{"formula": "Ir2CuZn3", "sg": "P2/m", "xc": "DFT (r2SCAN)", "near-Fermi-level density of states (DOS, window half-width ≈ 0.4 eV) [states/eV per atom]": 0.239, "Voigt–Reuss–Hill shear modulus [GPa]": 76.61, "Hill-averaged Young's modulus [GPa]": 202.9, "ν_VRH": 0.324, "longitudinal sound velocity v_l (polycrystalline) [km s⁻¹]": 4.676, "S-wave velocity of the polycrystalline material [km s⁻¹]": 2.387}
{"formula": "rubidium lithium bismuth chloride RbLi2BiCl6", "sg": "R-3, rhombohedral", "case": "(11-20) slab, film thickness 13.1 Å", "xc": "DFT (r2SCAN)", "remark": "doubtful: the cells may differ in a second way, such as a distortion that only some of them made, so their differences needn't come from the stated change", "CBM depth below vacuum [eV]": 3.5}
{"formula": "ZrTa2MoC3", "sg": "Cm", "xc": "PET-MAD-S 1.6 (machine-learned potential)", "cell volume per atom [Å³/atom]": 12}
{"formula": "Sc-Nb-Ru-Rh compound ScNbRuRh", "sg": "F-43m, cubic", "case": "(110) slab, film thickness 11.2 Å", "xc": "DFT (r2SCAN)", "work function φ [eV]": 4.2}
{"formula": "ZnCd3S3Te", "sg": "R3m, rhombohedral", "xc": "DFT-PBEsol", "remark": "doubtful", "mean electronic dielectric constant ε_∞": 7.452, "directionally averaged long-wavelength refractive index": 2.730}
{"formula": "nickel zinc arsenide Ni5Zn2As", "sg": "I4/mmm, tetragonal", "case": "(100) slab, film thickness 5.4 Å", "xc": "PET-OMat-S (machine-learned potential)", "γ_surf [J m-2]": 1.6}
{"formula": "BiCu2YO2Se2", "sg": "P4mm, tetragonal", "case": "zirconium on the yttrium site (Zr_Y), substituted fraction x = 1/4", "xc": "DFT (r2SCAN)", "energy of substitution [eV]": 2.3}
{"formula": "thallium nickel oxide TlNi3O6", "sg": "C2/m, monoclinic", "case": "(010) slab, film thickness 12.7 Å", "xc": "DFT-PBEsol", "⟨d_NN⟩ [Å]": 1.931, "film thickness measured between the outermost atomic centers [Å]": 11.12, "smallest interatomic separation [Å]": 1.760}
{"formula": "IrO3 (iridium trioxide)", "sg": "R-3c, rhombohedral", "case": "(11-20) slab, film thickness 12.0 Å", "xc": "r2SCAN+D3(BJ)-ATM", "computed bandgap [eV]": 0.0}
{"formula": "Ta2CSe2", "sg": "C2/m, monoclinic", "xc": "OFR2", "near-Fermi-level density of states (DOS, window half-width ≈ 0.4 eV) [states/eV per atom]": 0.216}
{"formula": "Ta2Te3", "sg": "C2/m", "case": "sheet, 1 layer", "xc": "rVV10", "formation enthalpy [eV/atom]": -0.2}
{"formula": "GeSi5", "sg": "P2/c", "case": "neutral Si-on-Ge antisite, 48-atom cell, Ge-rich", "xc": "hybrid DFT (HSE06)", "remark": "doubtful: it includes the strain energy of another functional's geometry", "E_f [eV]": 0.0}
{"formula": "TiCo4Ge6", "case": "(100) film, about 9 Å thick (on the ordered crystal's own axes)", "xc": "DFT-PBEsol", "work function φ [eV]": 4.6}
{"formula": "Mg-Sc-Cu compound MgSc5Cu6", "sg": "Immm, orthorhombic", "xc": "r2SCAN+rVV10", "computed bandgap [eV]": 0.0}
{"formula": "zirconium titanium sulfide ZrTiS4", "sg": "C2/m, monoclinic", "case": "selenium on the sulfur site (Se_S) (next to 2 Ti and 1 Zr), substituted fraction x = 1/24", "xc": "r2SCAN+D3(BJ)", "unit cell dimension a [Å]": 13.10, "b-axis length [Å]": 3.550, "c lattice constant [Å]": 6.149, "mean dopant-site bond length (CN = 3) [Å]": 2.611, "volume change per atom [%]": 0.557}
{"formula": "D022 tantalum trialuminide", "case": "rhenium on the tantalum site (Re_Ta), substituted fraction x = 1/9", "xc": "DFT (r2SCAN)", "near-Fermi-level density of states (DOS, window half-width ≈ 0.4 eV) [states/eV per atom]": 0.223}
{"formula": "yttrium nickel silicide YNi11Si", "sg": "C2/m, monoclinic", "case": "neutral silicon-on-nickel antisite (Si_Ni) (next to 12 Ni, 1 Si and 1 Y), relative to the pure elements, supercell of 26 atoms", "xc": "PET-OMat-S (machine-learned potential)", "E_f [eV]": -1.4}
{"formula": "beryllium cadmium selenide Be2CdSe3", "sg": "Fdd2, orthorhombic", "case": "(010) slab, film thickness 17.4 Å", "xc": "DFT-PBEsol", "computed bandgap [eV]": 2.3}
{"formula": "scandium hafnium silicide ScHf2Si2", "sg": "P4/mbm, tetragonal", "xc": "MACE-MPA-0 (machine-learned potential)", "elastic tensor component C44 [GPa]": 119.1, "ν_VRH": 0.202, "longitudinal sound velocity v_l (polycrystalline) [km s⁻¹]": 5.317, "S-wave velocity of the polycrystalline material [km s⁻¹]": 3.251, "Debye temperature (elastic) [K]": 406.6}
{"formula": "Y-Sc-Ni compound YSc2Ni3", "sg": "P4/mmm, tetragonal", "xc": "PET-OMat-S (machine-learned potential)", "cell volume per atom [Å³/atom]": 17}
{"formula": "Ir-Rh compound IrRh3", "sg": "Pmmm, orthorhombic", "case": "(110) slab, film thickness 6.6 Å", "xc": "DFT (r2SCAN)", "work function φ [eV]": 5.1}
{"formula": "NiCuMn2Ca2As4", "sg": "I212121, orthorhombic", "xc": "PET-OMat-S (machine-learned potential)", "Voigt–Reuss–Hill shear modulus [GPa]": 22.74, "Hill-averaged Young's modulus [GPa]": 61.22, "highest Γ-point phonon frequency of the simulation cell [1/cm]": 277.8, "excess enthalpy over a mechanical mixture of P-4m2 Ca2Cu3NiAs4 and P-4m2 Ca2Mn3NiAs4 [meV atom⁻¹]": -11.94, "ν_VRH": 0.346, "longitudinal sound velocity v_l (polycrystalline) [km s⁻¹]": 4.106}
{"formula": "Na2RbAsCl6", "sg": "R-3, rhombohedral", "xc": "MS-B86bl", "remark": "doubtful: it includes the strain energy of another functional's geometry", "formation enthalpy [eV/atom]": -1.4}
{"formula": "Sr-Mg-Ag-Ga compound SrMgAg2Ga2", "case": "thin film exposing the (10-10) face, approx. thickness 12 Å, Au instead of the outermost Ag", "xc": "DFT-PBEsol", "⟨d_NN⟩ [Å]": 2.721, "vertical distance between the top and bottom atoms [Å]": 10.49}
{"formula": "barium strontium oxide BaSr2O", "sg": "Fd-3m, cubic", "case": "lanthanum on the strontium site (La_Sr), substituted fraction x = 1/16", "xc": "DFT (r2SCAN)", "remark": "doubtful: the moment doesn't fit the electron count, so bands are partly filled on this k-mesh", "computed energy gap between occupied and unoccupied states [eV]": 0.000}
{"formula": "Y-Ni-Zn-Sn compound YNi4ZnSn2", "sg": "R-3m, rhombohedral", "xc": "DFT-PBEsol", "bulk modulus [GPa]": 120}
{"formula": "Mg-Pt-Sn compound Mg2PtSn", "sg": "P4/mmm, tetragonal", "xc": "DFT (LDA)", "remark": "doubtful", "near-Fermi-level density of states (DOS, window half-width ≈ 0.2 eV) [states/eV per atom]": 0.308}
{"formula": "UPt2Sn", "sg": "P63/mmc", "case": "(11-20) surface, 10.3 Å film", "xc": "DFT-PBEsol", "γ_surf [J m-2]": 1.4}
{"formula": "LuCuIn", "sg": "P-62m", "case": "(10-10) surface, 18.9 Å film", "xc": "hybrid DFT (HSE06)", "work function φ [eV]": 3.6}
{"formula": "YSbS3", "sg": "P21/m, monoclinic", "xc": "DFT (LDA)", "computed bandgap [eV]": 0.7}
{"formula": "FeCaGe2O6", "sg": "C2/c, monoclinic", "xc": "DFT (r2SCAN)", "formation enthalpy [eV/atom]": -2.1}
{"formula": "Pt-Pd-Bi compound PtPd3Bi8", "sg": "R-3, rhombohedral", "case": "(0001) slab, film thickness 11.7 Å", "xc": "MS-PBEl", "work function φ [eV]": 3.8}